Calculated properties

We ran DFT (r2SCAN) on a neutral He_i center in Sc5Al3 [No. 123] (32-atom cell) and found that its density of states within about 0.4 eV of the Fermi energy is 0.820 states/eV per atom.
We ran DFT (r2SCAN) on Bi substituting for Te (site 6 of 8) in Cd3Hg5Te8 [Cm] (1 in 16) and found that its unit-cell parameter a is 30.66 Å, its unit cell dimension b is 4.633 Å, its c-axis lattice parameter is 8.037 Å, its average distance from the dopant site to its 4 nearest neighbors is 2.846 Å and its change in average atomic volume is 0.323 %.